Relaxed structures from a DFT study of interstitial Mo at the perfect 60° dislocation in Si (Fd-3m)

They can include metastable forms and reference structures, such as a clean host or a free molecule. Learned potentials proposed many of the starting structures, and made any amorphous part.

The defect in the dipole's cell (MoSi576, charge +1, net moment 1 μB), relaxed in r2SCAN:
577
Lattice="18.2425 -18.9558 -1.0481 21.6862 18.9558 0.6063 0 0 15.3992" pbc="T T T"
Si 24.117 0.752 -0.227
Si 17.652 -2.745 -0.058
Mo 27.053 1.136 -0.081
Si 19.803 -16.193 0.003
Si 22.093 -15.401 0.018
Si 15.498 -3.593 0.007
Si 22.274 -3.411 -0.018
Si 24.667 -2.965 0.033
Si 25.753 -0.887 0.023
Si 15.449 -15.418 0.054
Si 15.622 -13.064 0.126
Si 22.26 -13.034 0.068
Si 24.537 -12.28 0.112
Si 17.835 -12.226 0.082
Si 17.905 -9.858 0.102
Si 24.591 -9.888 0.112
Si 20.125 -9.04 0.081
Si 13.496 -6.84 0.141
Si 20.113 -6.655 0.052
Si 26.862 -6.704 0.134
Si 15.644 -5.948 0.084
Si 22.348 -5.835 0.055
Si 11.306 -3.177 0.142
Si 13.514 -9.163 0.167
Si 26.858 -9.116 0.173
Si 29.103 -5.785 0.2
Si 29.11 -3.327 0.158
Si 11.307 -9.912 0.331
Si 10.897 -0.929 0.328
Si 31.532 -2.651 0.354
Si 32.165 -0.331 0.443
Si 9.129 -6.143 0.474
Si 38.778 -0.411 0.506
Si 34.454 0.407 0.506
Si 6.914 -6.779 0.594
Si 9.151 -3.857 0.583
Si 34.907 2.741 0.713
Si 4.992 -2.74 0.751
Si 30.657 3.755 0.841
Si 32.961 6.729 0.865
Si 5.43 -0.406 0.965
Si 7.707 0.308 1.036
Si 1.131 0.421 0.968
Si 30.732 6.059 0.985
Si 8.392 2.616 1.132
Si 28.591 9.87 1.127
Si 28.486 3.02 1.341
Si 10.836 3.278 1.342
Si 10.835 5.728 1.298
Si 26.426 6.801 1.313
Si 13.083 9.051 1.32
Si 26.401 9.129 1.28
Si 24.3 13.083 1.343
Si 28.951 0.748 1.445
Si 17.658 5.932 1.435
Si 24.247 6.054 1.429
Si 13.085 6.627 1.362
Si 19.86 6.75 1.433
Si 19.819 9.108 1.4
Si 15.335 9.865 1.376
Si 22.03 9.913 1.376
Si 15.388 12.259 1.374
Si 22.088 12.267 1.392
Si 17.658 13.035 1.411
Si 24.457 15.433 1.413
Si 15.616 2.731 1.495
Si 17.817 3.568 1.517
Si 17.826 15.402 1.459
Si 20.111 16.203 1.471
Si 22.225 2.904 1.614
Si 24.373 3.736 1.57
Si 13.988 -0.456 1.673
Si 20.636 -0.34 1.688
Si 16.126 0.398 1.662
Si 22.79 0.611 1.743
Si 18.733 -15.391 1.936
Si 18.818 -3.525 1.87
Si 14.391 -2.805 1.924
Si 21.019 -2.696 1.868
Si 16.492 -16.226 1.955
Si 18.912 -13.032 1.995
Si 21.152 -12.237 1.992
Si 21.214 -9.869 2.004
Si 16.795 -9.08 2.029
Si 23.452 -9.094 2.025
Si 16.761 -6.722 2.004
Si 23.433 -6.714 1.999
Si 18.953 -5.894 1.963
Si 12.375 -3.904 2.044
Si 27.094 -0.499 2.041
Si 14.551 -12.254 2.055
Si 27.976 -9.95 2.122
Si 14.605 -9.915 2.085
Si 12.436 -6.187 2.118
Si 25.699 -6.025 2.086
Si 25.671 -3.685 2.063
Si 27.875 -2.74 2.119
Si 30.235 -6.64 2.152
Si 32.519 -5.886 2.249
Si 10.225 -9.167 2.295
Si 32.642 -3.5 2.287
Si 34.98 -2.753 2.343
Si 31.175 0.667 2.318
Si 10.23 -6.865 2.358
Si 35.47 -0.42 2.424
Si 37.744 0.394 2.444
Si 5.867 -5.957 2.542
Si 8.132 -2.95 2.542
Si 5.942 -3.63 2.642
Si 33.896 3.613 2.648
Si 31.676 2.932 2.728
Si 10.85 -0.897 2.774
Si 34.025 5.942 2.76
Si 2.179 -0.386 2.893
Si 4.47 0.409 2.933
Si 8.571 -0.668 2.957
Si 4.94 2.745 2.991
Si 29.687 6.82 2.963
Si 29.686 9.126 3.023
Si 7.289 3.46 3.059
Si 7.409 5.848 3.095
Si 27.521 6.046 3.23
Si 9.703 6.577 3.202
Si 11.96 9.884 3.228
Si 25.306 9.938 3.205
Si 25.347 12.267 3.245
Si 12.145 2.617 3.322
Si 14.275 5.875 3.309
Si 16.503 6.704 3.348
Si 16.471 9.082 3.311
Si 23.115 9.141 3.304
Si 18.704 9.885 3.326
Si 18.765 12.25 3.334
Si 21.005 13.053 3.329
Si 25.507 2.804 3.438
Si 14.388 3.494 3.385
Si 27.586 3.72 3.366
Si 20.963 5.995 3.384
Si 23.145 6.801 3.351
Si 21.184 15.41 3.385
Si 23.43 16.234 3.366
Si 12.698 0.302 3.5
Si 18.959 2.773 3.474
Si 21.1 3.653 3.507
Si 17.262 -0.406 3.615
Si 19.433 0.432 3.602
Si 23.886 -0.383 3.7
Si 15.518 -3.59 3.843
Si 22.132 -3.549 3.823
Si 24.349 -2.751 3.831
Si 17.67 -2.75 3.787
Si 26.019 0.485 3.827
Si 19.802 -16.189 3.851
Si 15.432 -15.423 3.884
Si 22.088 -15.393 3.866
Si 22.256 -13.028 3.917
Si 17.822 -12.244 3.926
Si 17.881 -9.883 3.948
Si 20.096 -9.079 3.926
Si 20.056 -6.712 3.896
Si 15.655 -5.946 3.934
Si 22.271 -5.921 3.903
Si 11.229 -2.997 3.853
Si 15.608 -13.069 3.96
Si 24.533 -12.276 3.96
Si 24.588 -9.885 3.963
Si 13.54 -9.174 4.045
Si 26.859 -9.134 4.044
Si 13.522 -6.863 4.042
Si 26.873 -6.731 4.026
Si 29.114 -5.822 4.075
Si 29.141 -3.387 4.062
Si 11.332 -9.901 4.186
Si 31.531 -2.671 4.216
Si 32.069 -0.335 4.25
Si 9.139 -6.096 4.311
Si 34.398 0.409 4.33
Si 6.923 -6.752 4.436
Si 9.143 -3.798 4.406
Si 38.786 -0.413 4.357
Si 34.884 2.74 4.541
Si 5.019 -2.742 4.616
Si 32.997 6.746 4.725
Si 1.118 0.427 4.811
Si 30.765 3.784 4.751
Si 30.782 6.085 4.848
Si 5.53 -0.418 4.855
Si 7.877 0.287 4.974
Si 8.424 2.622 4.993
Si 28.591 9.895 4.971
Si 26.399 6.87 5.116
Si 26.383 9.181 5.113
Si 10.851 3.284 5.202
Si 10.84 5.731 5.155
Si 24.268 5.966 5.24
Si 13.087 6.627 5.215
Si 13.084 9.051 5.174
Si 15.334 9.864 5.229
Si 22.028 9.923 5.234
Si 15.391 12.255 5.229
Si 22.09 12.276 5.248
Si 24.307 13.079 5.196
Si 15.595 2.726 5.347
Si 28.686 2.97 5.295
Si 24.406 3.607 5.343
Si 17.652 5.925 5.288
Si 19.849 6.759 5.301
Si 19.815 9.116 5.26
Si 17.658 13.035 5.261
Si 17.829 15.398 5.309
Si 24.474 15.432 5.273
Si 20.109 16.204 5.318
Si 22.265 2.771 5.388
Si 17.797 3.556 5.375
Si 13.862 -0.503 5.49
Si 16.029 0.383 5.488
Si 20.526 -0.408 5.57
Si 22.674 0.417 5.562
Si 18.774 -3.566 5.735
Si 20.955 -2.753 5.724
Si 27.233 -0.333 5.747
Si 16.482 -16.221 5.796
Si 18.729 -15.394 5.784
Si 18.906 -13.034 5.845
Si 21.15 -12.238 5.844
Si 23.418 -6.709 5.844
Si 18.935 -5.925 5.818
Si 12.307 -3.731 5.805
Si 25.548 -3.517 5.808
Si 14.399 -2.809 5.757
Si 14.579 -12.267 5.914
Si 14.623 -9.942 5.948
Si 21.208 -9.869 5.855
Si 16.796 -9.089 5.882
Si 23.45 -9.09 5.877
Si 16.751 -6.735 5.859
Si 12.394 -6.057 5.932
Si 25.656 -5.907 5.887
Si 27.795 -2.657 5.887
Si 27.979 -9.957 5.983
Si 30.245 -6.651 6.016
Si 10.236 -9.139 6.134
Si 32.524 -5.883 6.104
Si 32.656 -3.494 6.144
Si 10.226 -6.837 6.197
Si 34.99 -2.751 6.194
Si 31.355 0.652 6.239
Si 35.455 -0.414 6.252
Si 37.738 0.397 6.283
Si 5.884 -5.949 6.398
Si 8.197 -2.949 6.417
Si 29.078 0.888 6.412
Si 5.989 -3.619 6.507
Si 33.982 3.631 6.52
Si 31.798 2.94 6.607
Si 34.058 5.956 6.618
Si 2.156 -0.383 6.724
Si 4.429 0.42 6.743
Si 4.935 2.75 6.833
Si 29.691 6.859 6.797
Si 8.777 -0.724 6.914
Si 7.286 3.473 6.9
Si 7.406 5.857 6.941
Si 29.694 9.159 6.863
Si 27.484 6.188 7.035
Si 27.54 3.904 7.081
Si 9.702 6.575 7.058
Si 23.127 9.114 7.139
Si 11.965 9.877 7.089
Si 25.311 9.938 7.066
Si 25.359 12.271 7.103
Si 12.145 2.58 7.182
Si 14.378 3.479 7.241
Si 14.27 5.863 7.16
Si 20.989 5.942 7.209
Si 16.495 6.698 7.197
Si 23.172 6.759 7.164
Si 16.469 9.078 7.161
Si 18.696 9.897 7.175
Si 18.762 12.258 7.185
Si 20.999 13.063 7.177
Si 21.176 15.416 7.234
Si 23.418 16.234 7.208
Si 18.973 2.758 7.313
Si 25.533 2.803 7.259
Si 21.149 3.577 7.297
Si 12.773 0.274 7.426
Si 17.211 -0.416 7.451
Si 23.811 -0.399 7.521
Si 19.376 0.41 7.46
Si 25.944 0.452 7.544
Si 17.638 -2.756 7.641
Si 19.799 -16.191 7.702
Si 22.089 -15.399 7.718
Si 15.489 -3.594 7.706
Si 22.113 -3.557 7.674
Si 24.321 -2.738 7.697
Si 15.468 -15.422 7.753
Si 15.62 -13.072 7.826
Si 22.257 -13.031 7.768
Si 24.535 -12.276 7.812
Si 17.828 -12.243 7.783
Si 17.883 -9.884 7.802
Si 24.587 -9.882 7.812
Si 20.096 -9.081 7.781
Si 13.503 -6.825 7.84
Si 20.051 -6.718 7.752
Si 26.846 -6.661 7.833
Si 15.647 -5.946 7.784
Si 22.263 -5.923 7.754
Si 11.316 -3.174 7.842
Si 13.536 -9.142 7.867
Si 26.847 -9.092 7.874
Si 29.099 -5.774 7.899
Si 29.101 -3.316 7.859
Si 11.336 -9.872 8.031
Si 10.904 -0.927 8.029
Si 31.539 -2.638 8.056
Si 9.134 -6.137 8.174
Si 38.777 -0.406 8.214
Si 32.216 -0.326 8.157
Si 34.488 0.404 8.215
Si 6.916 -6.771 8.294
Si 9.158 -3.853 8.283
Si 34.939 2.739 8.409
Si 4.993 -2.742 8.45
Si 30.783 3.856 8.559
Si 33.013 6.779 8.565
Si 5.429 -0.408 8.664
Si 7.707 0.304 8.736
Si 1.131 0.422 8.671
Si 30.798 6.14 8.68
Si 8.389 2.613 8.833
Si 28.591 9.88 8.825
Si 29.034 0.928 8.857
Si 28.623 3.18 8.96
Si 10.835 3.267 9.044
Si 10.837 5.713 9
Si 26.405 6.86 8.996
Si 13.09 9.036 9.023
Si 26.383 9.171 8.984
Si 24.302 13.08 9.044
Si 17.656 5.927 9.129
Si 24.269 5.965 9.084
Si 13.086 6.616 9.065
Si 19.853 6.756 9.109
Si 19.818 9.113 9.089
Si 15.337 9.861 9.079
Si 22.027 9.922 9.058
Si 15.397 12.254 9.08
Si 22.088 12.274 9.085
Si 17.662 13.039 9.116
Si 24.458 15.431 9.114
Si 15.609 2.726 9.196
Si 22.277 2.768 9.231
Si 17.807 3.561 9.21
Si 24.422 3.607 9.168
Si 17.834 15.404 9.166
Si 20.115 16.208 9.175
Si 13.991 -0.457 9.385
Si 20.524 -0.406 9.428
Si 16.13 0.394 9.378
Si 22.688 0.418 9.426
Si 27.183 -0.29 9.466
Si 18.736 -15.391 9.642
Si 18.768 -3.562 9.586
Si 14.399 -2.805 9.633
Si 20.951 -2.752 9.577
Si 16.495 -16.225 9.665
Si 18.912 -13.031 9.699
Si 21.154 -12.234 9.695
Si 21.212 -9.866 9.707
Si 16.791 -9.091 9.734
Si 23.453 -9.082 9.726
Si 16.742 -6.738 9.711
Si 23.424 -6.701 9.69
Si 18.927 -5.922 9.67
Si 25.661 -5.894 9.734
Si 12.381 -3.9 9.75
Si 25.555 -3.499 9.658
Si 27.795 -2.611 9.715
Si 14.561 -12.252 9.76
Si 27.979 -9.958 9.803
Si 14.605 -9.916 9.79
Si 30.242 -6.648 9.834
Si 12.444 -6.182 9.821
Si 32.521 -5.882 9.947
Si 10.234 -9.153 9.995
Si 32.646 -3.493 9.984
Si 34.984 -2.749 10.046
Si 31.15 0.714 9.972
Si 10.236 -6.854 10.061
Si 35.471 -0.416 10.145
Si 5.868 -5.957 10.246
Si 8.134 -2.952 10.244
Si 37.744 0.396 10.157
Si 5.944 -3.631 10.344
Si 33.955 3.624 10.348
Si 31.756 2.941 10.411
Si 10.851 -0.897 10.476
Si 34.04 5.953 10.462
Si 2.179 -0.386 10.595
Si 4.469 0.409 10.633
Si 8.571 -0.67 10.657
Si 4.936 2.746 10.691
Si 29.702 6.847 10.652
Si 29.693 9.147 10.721
Si 7.286 3.459 10.758
Si 7.407 5.849 10.793
Si 27.583 3.808 10.923
Si 27.518 6.115 10.895
Si 9.703 6.571 10.894
Si 11.962 9.879 10.921
Si 25.304 9.944 10.92
Si 12.146 2.614 11.025
Si 14.278 5.87 11.01
Si 20.966 5.989 11.034
Si 16.506 6.7 11.044
Si 23.144 6.803 10.975
Si 16.475 9.079 11.011
Si 23.114 9.142 10.974
Si 18.708 9.883 11.022
Si 18.769 12.248 11.035
Si 25.347 12.271 10.956
Si 21.008 13.053 11.027
Si 25.53 2.822 11.105
Si 14.389 3.49 11.088
Si 21.117 3.646 11.088
Si 21.187 15.41 11.087
Si 23.432 16.232 11.068
Si 12.697 0.3 11.208
Si 18.969 2.77 11.153
Si 17.26 -0.407 11.349
Si 19.429 0.432 11.346
Si 23.907 -0.378 11.369
Si 26.05 0.489 11.355
Si 22.131 -3.546 11.522
Si 17.673 -2.75 11.512
Si 19.802 -16.188 11.556
Si 15.437 -15.422 11.598
Si 22.088 -15.392 11.569
Si 22.257 -13.027 11.618
Si 17.823 -12.243 11.633
Si 20.097 -9.077 11.631
Si 20.058 -6.71 11.6
Si 26.872 -6.72 11.643
Si 15.655 -5.947 11.645
Si 22.273 -5.918 11.603
Si 15.52 -3.591 11.562
Si 11.23 -2.997 11.557
Si 24.344 -2.744 11.564
Si 15.609 -13.068 11.668
Si 24.533 -12.273 11.659
Si 17.883 -9.882 11.653
Si 24.588 -9.882 11.658
Si 13.539 -9.174 11.75
Si 26.858 -9.125 11.703
Si 13.521 -6.863 11.749
Si 29.107 -5.802 11.725
Si 29.127 -3.36 11.656
Si 11.33 -9.899 11.888
Si 31.513 -2.64 11.886
Si 32.006 -0.288 11.938
Si 9.14 -6.095 12.014
Si 34.36 0.42 12.033
Si 6.925 -6.749 12.141
Si 9.144 -3.797 12.11
Si 38.787 -0.415 12.065
Si 5.018 -2.742 12.316
Si 34.89 2.742 12.255
Si 30.807 3.805 12.397
Si 32.996 6.751 12.424
Si 1.119 0.428 12.515
Si 30.777 6.094 12.541
Si 5.531 -0.418 12.554
Si 7.877 0.287 12.673
Si 8.424 2.622 12.692
Si 28.596 9.898 12.674
Si 28.694 2.992 12.764
Si 26.411 6.862 12.819
Si 26.395 9.178 12.829
Si 10.851 3.286 12.901
Si 24.38 3.754 12.936
Si 10.841 5.732 12.85
Si 24.243 6.071 12.897
Si 13.089 6.629 12.913
Si 13.086 9.052 12.869
Si 19.821 9.105 12.949
Si 15.337 9.864 12.926
Si 22.032 9.912 12.92
Si 15.391 12.255 12.926
Si 22.092 12.267 12.943
Si 24.307 13.078 12.904
Si 15.605 2.727 13.046
Si 22.237 2.902 13.007
Si 17.657 5.925 12.983
Si 19.86 6.745 12.975
Si 17.66 13.031 12.962
Si 17.829 15.396 13.011
Si 24.474 15.431 12.977
Si 20.11 16.201 13.021
Si 17.813 3.559 13.064
Si 13.855 -0.507 13.2
Si 16.022 0.381 13.203
Si 22.78 0.615 13.203
Si 27.174 -0.446 13.268
Si 20.644 -0.339 13.301
Si 25.646 -3.674 13.426
Si 21.031 -2.693 13.439
Si 16.481 -16.222 13.506
Si 18.727 -15.394 13.49
Si 18.908 -13.034 13.548
Si 21.15 -12.238 13.547
Si 23.428 -6.716 13.536
Si 25.69 -6.016 13.546
Si 18.963 -5.894 13.525
Si 12.297 -3.746 13.511
Si 18.83 -3.527 13.454
Si 14.388 -2.816 13.466
Si 27.838 -2.724 13.515
Si 14.571 -12.266 13.617
Si 21.211 -9.87 13.557
Si 16.803 -9.077 13.586
Si 23.449 -9.095 13.578
Si 16.771 -6.718 13.565
Si 12.379 -6.076 13.637
Si 14.625 -9.939 13.652
Si 27.978 -9.945 13.66
Si 30.234 -6.63 13.691
Si 28.952 0.894 13.749
Si 10.205 -9.179 13.836
Si 32.517 -5.873 13.792
Si 32.638 -3.482 13.822
Si 10.208 -6.866 13.9
Si 34.978 -2.747 13.888
Si 35.433 -0.408 13.945
Si 37.725 0.397 13.985
Si 31.249 0.665 13.953
Si 5.883 -5.949 14.101
Si 8.193 -2.949 14.118
Si 5.986 -3.62 14.208
Si 33.945 3.625 14.222
Si 31.746 2.931 14.294
Si 34.044 5.949 14.32
Si 2.159 -0.384 14.424
Si 4.431 0.421 14.443
Si 4.938 2.75 14.532
Si 29.632 6.776 14.497
Si 8.772 -0.724 14.614
Si 7.288 3.475 14.599
Si 7.409 5.859 14.638
Si 29.657 9.099 14.565
Si 27.532 3.661 14.695
Si 27.421 6.015 14.736
Si 9.703 6.584 14.747
Si 23.124 9.131 14.842
Si 11.961 9.892 14.775
Si 25.318 9.928 14.777
Si 25.361 12.265 14.809
Si 12.148 2.587 14.881
Si 14.385 3.484 14.939
Si 14.273 5.868 14.86
Si 20.983 5.969 14.91
Si 16.502 6.698 14.895
Si 23.165 6.785 14.868
Si 16.47 9.077 14.86
Si 18.703 9.882 14.873
Si 18.763 12.246 14.884
Si 21.002 13.049 14.877
Si 21.177 15.406 14.933
Si 23.416 16.236 14.909
Si 18.987 2.782 15.011
Si 25.195 2.909 14.954
Si 21.159 3.619 14.994
Si 17.243 -0.404 15.149
Si 12.761 0.276 15.126
Si 19.415 0.441 15.157
